When CuAg$_{2}$P (Cmcm, No. 63) is calculated with r2SCAN+rVV10, the density is 8.03 g/cm3, the decomposition energy ΔE$_{d}$ (compound minus competing phases) is 119 meV/atom, the atomisation energy per atom is 3.46 eV per atom and the total DOS at the Fermi energy is 0.40 per eV per atom.
We ran HSE06 on Mn$_{2}$GaAl(AsO$_{4}$)$_{4}$ (C2, No. 5) and found that its density is 3.41 g/cm3 and its decomposition energy ΔE$_{d}$ (compound minus competing phases) is 50 meV/atom.
We ran r²SCAN on Ba$_{2}$CuZrN$_{3}$ (Pmma, No. 51) and found that its density is 5.53 g/cm3, its decomposition energy ΔE$_{d}$ (compound minus competing phases) is 75 meV/atom and its atomisation energy per atom is 5.02 eV per atom.
When Pb2InSbTe4 (R-3m) is calculated with r2SCAN+rVV10, the density is 7.27 g/cm3, the decomposition energy ΔE$_{d}$ (compound minus competing phases) is 72 meV/atom, the atomisation energy per atom is 3.03 eV per atom and the total DOS at the Fermi energy is 0.04 per eV per atom.
We ran r²SCAN on Si2O3Se (Ima2) and found that its density is 2.67 g/cm3, its decomposition energy ΔE$_{d}$ (compound minus competing phases) is 57 meV/atom and its atomisation energy per atom is 5.74 eV per atom.
We ran r2SCAN+U on SrMn(CO3)2 (P21/c) and found that its density is 3.57 g/cm3 and its decomposition energy ΔE$_{d}$ (compound minus competing phases) is 48 meV/atom.
We ran r2SCAN+rVV10 on Pt$_{2}$O$_{2}$(SeO$_{3}$) (Cmc2$_{1}$, No. 36) and found that its density is 7.75 g/cm3, its decomposition energy ΔE$_{d}$ (compound minus competing phases) is 76 meV/atom, its atomisation energy per atom is 4.26 eV per atom and its total DOS at the Fermi energy is 0.24 per eV per atom.
When HfFe$_{3}$Ag$_{2}$As$_{4}$ (P2$_{1}$/c, No. 14) is calculated with r2SCAN+rVV10, the density is 9.14 g/cm3, the decomposition energy ΔE$_{d}$ (compound minus competing phases) is 100 meV/atom, the atomisation energy per atom is 4.22 eV per atom and the total DOS at the Fermi energy is 0.28 per eV per atom.
We ran r2SCAN+rVV10 on wurtzite SiC and found that its density is 3.23 g/cm3, its decomposition energy ΔE$_{d}$ (compound minus competing phases) is -319 meV/atom and its atomisation energy per atom is 6.58 eV per atom. In the lab, it shows a density of 3.2 g/cm³ (2H wurtzite, single crystal, X-ray density, X-ray diffraction). In the lab, SiC (phase not stated) shows a cohesive energy of 1230 kJ/mol (enthalpy of atomization).
We ran r2SCAN+rVV10 on Bi$_{2}$Fe$_{3}$O$_{7}$ (P2$_{1}$, No. 4) and found that its density is 7.12 g/cm3 and its atomisation energy per atom is 4.76 eV per atom.
We ran r2SCAN+U+rVV10 on Cr$_{2}$SnO$_{5}$ (R$\bar{3}$m, No. 166) and found that its density is 5.59 g/cm3 and its decomposition energy ΔE$_{d}$ (compound minus competing phases) is 288 meV/atom.
We ran r2SCAN+rVV10 on ScAlP (Cmcm) and found that its density is 3.48 g/cm3, its decomposition energy ΔE$_{d}$ (compound minus competing phases) is 245 meV/atom, its atomisation energy per atom is 4.73 eV per atom and its total DOS at the Fermi energy is 0.41 per eV per atom.
We ran r²SCAN on Sc$_{3}$AlCrN$_{5}$ (P3m1, No. 156) and found that its density is 4.61 g/cm3, its decomposition energy ΔE$_{d}$ (compound minus competing phases) is 173 meV/atom and its atomisation energy per atom is 5.95 eV per atom.
When K$_{2}$AsSe$_{3}$ (C2/m, No. 12) is calculated with r2SCAN+rVV10, the density is 3.21 g/cm3, the decomposition energy ΔE$_{d}$ (compound minus competing phases) is 36 meV/atom and the atomisation energy per atom is 3.02 eV per atom.
We ran r²SCAN on ZnGaF$_{3}$ (R$\bar{3}$c, No. 167) and found that its density is 4.82 g/cm3, its decomposition energy ΔE$_{d}$ (compound minus competing phases) is 190 meV/atom and its atomisation energy per atom is 3.53 eV per atom.
We ran r²SCAN on Mn$_{5}$CoGe$_{2}$ (Amm2, No. 38) and found that its density is 7.22 g/cm3, its decomposition energy ΔE$_{d}$ (compound minus competing phases) is 62 meV/atom, its atomisation energy per atom is 3.72 eV per atom and its total DOS at the Fermi energy is 0.40 per eV per atom.